First-principles data

LDA (VWN) gives the (101) tetragonal MoPt surface (P4/mmm) (6.8 Å thin film) (remark: doubtful: it includes the strain energy of another functional's geometry) a surface formation energy of 2.7 J/m2.
DFT-HSE06 predicts that the (110) orthorhombic Mg₃IrCu surface (Cmcm) (8.6 Å thin film) (remark: doubtful: it includes the strain energy of another functional's geometry) has a surface formation energy of 1.2 J/m2.
DFT-HSE06 predicts that the (100) tetragonal YFePdSi₂ surface (I-4m2) (7.9 Å thin film) (remark: doubtful: it includes the strain energy of another functional's geometry) has a surface formation energy of 1.3 J/m2.
DFT-PBEsol gives the (11-20) rhombohedral YNi₄Ga₂Al surface (R-3m) (6.0 Å thin film) a surface formation energy of 1.7 J/m2.
r²SCAN+SOC predicts that the (111) cubic Hf₆Zr₂N surface (Fm-3m) (5.1 Å thin film) (remark: doubtful: it includes the strain energy of another functional's geometry) has a surface formation energy of 1.8 J/m2.
DFT-HSE06 predicts that the (11-20) hexagonal ZrTiAs₂ surface (P6₃mc) (9.2 Å thin film) (remark: doubtful: it includes the strain energy of another functional's geometry) has a surface formation energy of 1.5 J/m2.
DFT-HSE06 gives the (100) surface of Cd4HgO5 (C2/m) (19.3 Å film) (remark: doubtful: it includes the strain energy of another functional's geometry) a surface formation energy of 1.3 J/m2.
PET-MAD-S 1.6 (machine-learned potential) gives the (100) surface of CsRb4F5 (C2/m) (17.4 Å film) a surface formation energy of 0.5 J/m2.
DFT-HSE06 gives the (11-20) rhombohedral Hf₂S₃ surface (R-3) (9.1 Å thin film) (remark: doubtful: it includes the strain energy of another functional's geometry) a surface formation energy of 0.8 J/m2.
DFT-PBEsol predicts that the (110) tetragonal RhPd₄Ni₄ surface (I4/mmm) (5.6 Å thin film) has a surface formation energy of 1.9 J/m2.
SOGGA predicts that the (100) monoclinic Nb₄Pt surface (C2/m) (19.9 Å thin film) (remark: doubtful: it includes the strain energy of another functional's geometry) has a surface formation energy of 3.5 J/m2.
SOGGA predicts that the (110) tetragonal Ti₂NbPd surface (P4/mmm) (9.0 Å thin film) (remark: doubtful: it includes the strain energy of another functional's geometry) has a surface formation energy of 2.3 J/m2.
DFT-PBEsol predicts that the (10-10) trigonal Mg₂Pd₃Sn surface (P-3m1) (3.9 Å thin film) has a surface formation energy of 1.3 J/m2.
DFT-PBEsol predicts that the (11-20) rhombohedral Sc₄RhInGa₂ surface (R-3m) (9.5 Å thin film) has a surface formation energy of 1.2 J/m2.
DFT-HSE06 gives the (100) monoclinic Sr₂ZnPAs surface (P2₁/m) (14.1 Å thin film) a surface formation energy of 0.4 J/m2.
MACE-MPA-0 (machine-learned potential) gives the (001) orthorhombic Ru₄Ni surface (Immm) (13.1 Å thin film) a surface formation energy of 2.5 J/m2.
PET-OMAD-S+D3(BJ) (machine-learned potential) predicts that the (11-20) rhombohedral cadmium sulphide surface (R3m) (4.1 Å thin film) has a surface formation energy of 0.6 J/m2.
DFT-HSE06 gives the (10-10) hexagonal SrPtIn surface (P-62m) (6.6 Å thin film) (remark: doubtful: it includes the strain energy of another functional's geometry) a surface formation energy of 0.8 J/m2.
PET-OMAD-S (machine-learned potential) predicts that the (010) orthorhombic SrGaSb surface (Pnma) (9.7 Å thin film) has a surface formation energy of 0.7 J/m2.
DFT-HSE06 predicts that the (010) monoclinic Cd₂Zn₃Se₂Te₃ surface (Cm) (6.4 Å thin film) has a surface formation energy of 0.3 J/m2.
HSEsol predicts that the (10-10) surface of Nb2Co3Al (P63/mmc) (12.6 Å film) (remark: doubtful: it includes the strain energy of another functional's geometry) has a surface formation energy of 3.0 J/m2.
r²SCAN+SOC gives the (110) cubic TaMn surface (Pm-3m) (6.4 Å thin film) a surface formation energy of 2.9 J/m2.
DFT-PBEsol predicts that the (110) tetragonal Hf₅MoRu₄ surface (P4/mmm) (9.1 Å thin film) has a surface formation energy of 2.6 J/m2.
DFT-HSE06 predicts that the (001) tetragonal Mn₂Ge surface (I4/mmm) (6.1 Å thin film) (remark: doubtful: it includes the strain energy of another functional's geometry) has a surface formation energy of 1.1 J/m2.